Calculated properties

When NaCl in Fm-3m (in tension along [100], other stresses relaxed) is calculated with DFT (r2SCAN) (remark: past the first instability in r2SCAN), the E_strain at tensile strain ε = 10.6% is 28.1 meV/atom, the E_strain at tensile strain ε = 11.2% is 30.7 meV/atom, the E_strain at tensile strain ε = 11.9% is 33.3 meV/atom, the E_strain at tensile strain ε = 12.5% is 35.9 meV/atom, the E_strain at tensile strain ε = 13.1% is 38.6 meV/atom and the E_strain at tensile strain ε = 13.8% is 41.3 meV/atom.
When CuI in F-43m (in shear on (111) along [11-2], other stresses relaxed) is calculated with DFT (r2SCAN), the energy increase ΔE relative to the unsheared crystal at 42% shear strain is 111.8 meV/atom, the energy increase ΔE relative to the unsheared crystal at 45.5% shear strain is 126.0 meV/atom, the energy increase ΔE relative to the unsheared crystal at 46.4% shear strain is 129.4 meV/atom, the energy increase ΔE relative to the unsheared crystal at 47.2% shear strain is 132.9 meV/atom and the energy increase ΔE relative to the unsheared crystal at 48.1% shear strain is 136.2 meV/atom.